Crystal	Case	Method	Remark	Energy of a shear domain wall (Frenkel-Kontorova model) [eV/nm]	Energy of a tensile domain wall (Frenkel-Kontorova model) [eV/nm]	Width of a tensile domain wall (Frenkel-Kontorova model) [nm]
MoSSe bilayer on the AbA BcB-to-AbA CaC sliding path, upper layer S-Mo-Se and lower layer Se-Mo-S (bottom to top)	at -2% biaxial strain, sites lettered from the bottom, anions in capitals	optB86b-vdW	not checked against measurements; sensitive to the choice of valence shells	0.988	1.576	6.53